bare W(110), surface W atom (bonded to H and 10 W, and to C of the adsorbate; level with the adsorbate-free surface's top heavy atom; one of 2 alike) beside reacted SiMe2(NMe2)2 (split into C5H15N2Si (on W) and CH3 (on W)), coverage 0.88 per nm² / RPBE ΔSCF on r2SCAN+rVV10 geometries (remark: its lab check passed, but had no case like this; other products may be lower) / binding energy of the W 4f7/2 photoemission line (zero at the Fermi level, calibrated using one measured line) 31.21 eV / W 4f7/2 binding energy shift relative to the substrate peak -0.18 eV